First-principles data

When the (0 1 0) face of orthorhombic In2GaSb2Bi [Imm2, no. 44] (9.2 Å film) is calculated with DFT (PBEsol), the surface formation energy is 0.44 J/m2.
When the (111) surface of vacancy-ordered double perovskite Cs2SnCl6 [Fm-3m] (11.9 Å film) is calculated with DFT (PBEsol), the surface formation energy is 0.07 J/m2.
We ran PET-MAD-S 1.6 (machine-learned potential) on the (001) surface of B20 NiSi [P213] (11.2 Å film) and found that its surface formation energy is 0.94 J/m2.
We ran DFT (PBEsol) on the (10-10) surface of hcp Al [P63/mmc] (14.8 Å film) and found that its surface formation energy is 0.98 J/m2. Experiment gives Al (fcc, Fm-3m) a mean surface energy of 1.169 J/m² (polycrystal, ultrasonic measurement).
We ran RPBE on the (010) surface of AuCu3Sn4 [C2/m] (10.5 Å film) (remark: doubtful: it includes the strain energy of another functional's geometry) and found that its surface formation energy is 0.74 J/m2.
When the (10-10) face of hexagonal ScAgGe [P-62m, no. 189] (15.7 Å film) is calculated with DFT (PBEsol), the surface formation energy is 1.63 J/m2.
When the (0 1 0) face of orthorhombic Ta2AsP [Imm2, no. 44] (5.1 Å film) is calculated with DFT-LDA (remark: doubtful: it includes the strain energy of another functional's geometry), the surface formation energy is 2.92 J/m2.
We ran r2SCAN meta-GGA on the (1 0 0) face of orthorhombic silicon carbide [Ama2, no. 40] (4.3 Å film) (remark: doubtful: it includes the strain energy of another functional's geometry) and found that its surface formation energy is 0.55 J/m2. Experiment gives SiC (phase not stated) a mean surface energy of 2.8 J/m² (ceramic).
When the (1 0 1) face of L10 NiFe (12.4 Å film) is calculated with EAM (force field), the surface formation energy is 1.76 J/m2.
We ran r2SCAN meta-GGA on the (10-10) face of gallium nitride (5.5 Å film) (remark: doubtful: it includes the strain energy of another functional's geometry) and found that its surface formation energy is 1.73 J/m2.
We ran DFT (PBE) on the (1 0 0) face of orthorhombic NiPtGeSi [Pmn21, no. 31] (3.6 Å film) (remark: doubtful: it includes the strain energy of another functional's geometry) and found that its surface formation energy is 1.06 J/m2.
We ran r2SCAN meta-GGA on the (110) surface of InN [F-43m] (7.1 Å film) and found that its surface formation energy is 1.51 J/m2.
We ran DFT (PBE) on the (10-10) face of wurtzite aluminum arsenide [P63mc, no. 186] (10.4 Å film) (remark: doubtful: it includes the strain energy of another functional's geometry) and found that its surface formation energy is 0.67 J/m2.
When the (111) surface of Cr [Im-3m] (4.1 Å film) is calculated with ADP (force field), the surface formation energy is 2.73 J/m2. In experiments on Cr (bcc, Im-3m), the mean surface energy is 2.2 J/m².
We ran PET-OMat-S (machine-learned potential) on the (11-20) face of rhombohedral MgZrN2 [R-3m, no. 166] (4.8 Å film) and found that its surface formation energy is 2.66 J/m2.
We ran r2SCAN+rVV10 on the (0 1 0) face of orthorhombic PdNiGaAs [Pmn21, no. 31] (16.9 Å film) and found that its surface formation energy is 1.63 J/m2.
We ran PET-MAD-S 1.6 (machine-learned potential) on the (1 0 0) face of tetragonal LaZnSbO [P4/nmm, no. 129] (8.5 Å film) and found that its surface formation energy is 0.77 J/m2.
We ran DFT-LDA on the (010) surface of TiSiO4 [Cmmm] (6.4 Å film) (remark: doubtful: it includes the strain energy of another functional's geometry) and found that its surface formation energy is 1.15 J/m2.
We ran DFT (PBEsol) on the (1 1 0) face of NaCl-type calcium selenide (8.4 Å film) and found that its surface formation energy is 0.85 J/m2.
We ran r2SCAN meta-GGA on the (0 1 0) face of orthorhombic AuCuSn2 [Imm2, no. 44] (16.0 Å film) (remark: doubtful: it includes the strain energy of another functional's geometry) and found that its surface formation energy is 1.05 J/m2.
When the (11-20) face of trigonal GeSi4C [P3m1, no. 156] (7.2 Å film) is calculated with DFT (PBE) (remark: doubtful: it includes the strain energy of another functional's geometry), the surface formation energy is 0.81 J/m2.
We ran DFT (PBEsol) on the (110) surface of W [Im-3m] (13.4 Å film) and found that its surface formation energy is 3.53 J/m2. Experiment gives W (Im-3m) a mean surface energy of 2.8 J/m² (solid-vapor surface).
When the (11-20) face of hexagonal RuPt [P-6m2, no. 187] (8.2 Å film) is calculated with vdW-DF-cx (remark: doubtful: it includes the strain energy of another functional's geometry), the surface formation energy is 2.90 J/m2.
When the (11-20) face of rhombohedral Ga2NAs [R3m, no. 160] (3.6 Å film) is calculated with DFT (PBEsol), the surface formation energy is 0.25 J/m2.